DFT results

| Formula | Case | Functional | Remark | Result |
|---|---|---|---|---|
| conversion of surface-bound Ir(N,N′-dimethylacetamidinato)(CO)$_{2}$ into Ir(CH$_{3}$NC(CH$_{3}$)NCH$_{2}$)(CO)$_{2}$* and an adsorbed H atom on a (111) iridium surface with a coadsorbed CH$_{3}$ layer of 6.2 per nm² | 1.61 nm² cell, Me-amd: N,N'-dimethylacetamidinate | harmonic transition-state theory on r2SCAN+rVV10//rev-vdW-DF2 | the same calculation in rev-vdW-DF2 missed its lab check on clean surfaces' barriers; may be too fast, as any rise to the separated fragments isn't counted | log10 of the forward rate constant in s⁻¹ at 200 °C 6.1; log10 of the forward rate constant in s⁻¹ at 300 °C 7.3; log10 of the forward rate constant in s⁻¹ at 400 °C 8.1; log10 γ (reaction probability per gas-phase collision with the surface, no blocking by the layer, 300 °C) 0.0 |
| the reaction CH3CH2OH* → CH3CH2O* + H* on Mo(110) precovered with 10.7 CO per nm² | 1.12 nm² cell | harmonic transition-state theory on rev-vdW-DF2 | this method missed its lab check on clean surfaces' barriers | log10 of the forward rate constant in s⁻¹ at 200 °C 9.8; log10 of the forward rate constant in s⁻¹ at 300 °C 10.4; log10 of the forward rate constant in s⁻¹ at 400 °C 10.8; log10(k$_{rev}$/s⁻¹) at 300 °C, per site at unit coverages 0.9 |
| Al(acac)(CH$_{3}$)$_{2}$(ads) → Al(CH$_{3}$)$_{2}$(ads) + acac(ads) on Ru(10$\bar{1}$1) | acac: acetylacetonate | harmonic transition-state theory on r2SCAN+rVV10//rev-vdW-DF2 | the same calculation in rev-vdW-DF2 missed its lab check on barriers; the path may rise further; only an estimate, as no saddle converged | log10 of the forward rate constant in s⁻¹ at 200 °C -4.7; log10 of the forward rate constant in s⁻¹ at 300 °C -1.4; log10 of the forward rate constant in s⁻¹ at 400 °C 1.0; log10(k$_{rev}$/s⁻¹) at 300 °C, per site at unit coverages 2.4; log10 of the reactive sticking probability at 300 °C 0.0 |
| reaction Rh(hfac)* + H* → Rh* + Hhfac* on Rh(100) | Hhfac: hexafluoroacetylacetone (enol), hfac: hexafluoroacetylacetonate | harmonic transition-state theory on r2SCAN+rVV10//rev-vdW-DF2 | the same calculation in rev-vdW-DF2 missed its lab check on barriers; a bond is so stretched that an adsorbate may be little more than its pieces | lg(k$_{f}$/s⁻¹) at 200 °C, site-normalised, unit coverages -0.1; lg(k$_{f}$/s⁻¹) at 300 °C, site-normalised, unit coverages 2.3; lg(k$_{f}$/s⁻¹) at 400 °C, site-normalised, unit coverages 3.9 |